Calculated properties

[strained cells' levels (r²SCAN, without spin-orbit coupling)] ordered Hg0.5Zn0.5Te (space group Pna21): hole deformation potential = 2.7 eV